{"formula": "PtSbTe", "sg": "P2_13", "xc": "r2SCAN+rVV10", "formation energy [eV/atom]": -0.43}
{"formula": "NaAgBi2Te4", "sg": "P2/m", "xc": "r2SCAN+rVV10", "formation energy [eV/atom]": -0.40}
{"formula": "Cr2Fe3Ge2", "sg": "R3m", "xc": "DFT-r2SCAN", "formation energy [eV/atom]": 0.04}
{"formula": "rock-salt YSe", "sg": "Fm-3m", "xc": "r2SCAN+rVV10", "formation energy [eV/atom]": -2.04}
{"formula": "BaPaOF5", "sg": "C2", "xc": "DFT-r2SCAN", "formation energy [eV/atom]": -4.08}
{"formula": "KLu2PS2", "sg": "R-3m", "xc": "r2SCAN+rVV10", "formation energy [eV/atom]": -2.00}
{"formula": "Sr3Fe2O4Cl2", "sg": "I4/mmm", "xc": "DFT-r2SCAN", "formation energy [eV/atom]": -2.41}
{"formula": "Ho5Tl3", "sg": "P6_3/mcm", "xc": "DFT-PBE", "formation energy [eV/atom]": -0.30}
{"formula": "TlCuMnO2", "sg": "Ima2", "xc": "DFT-r2SCAN", "formation energy [eV/atom]": -1.07}
{"formula": "Co3B", "sg": "Pnma", "xc": "DFT-PBE", "formation energy [eV/atom]": -0.18}
{"formula": "Ca13Pt2Cd2", "sg": "Immm", "xc": "DFT-r2SCAN", "formation energy [eV/atom]": -0.35}
{"formula": "NaTl2AlF6", "sg": "Fm-3m", "xc": "DFT-r2SCAN", "formation energy [eV/atom]": -2.99}
{"formula": "AgVF7", "sg": "Cmcm", "xc": "r2SCAN+U", "formation energy [eV/atom]": -2.14}
{"formula": "Ca2Fe2RuO8", "sg": "C2", "xc": "DFT-r2SCAN", "formation energy [eV/atom]": -2.01}
{"formula": "PbF3", "sg": "P1", "xc": "r2SCAN+rVV10", "formation energy [eV/atom]": -2.33}
{"formula": "Ba2CoRuO6", "sg": "I4/mmm", "xc": "DFT-r2SCAN", "formation energy [eV/atom]": -2.05}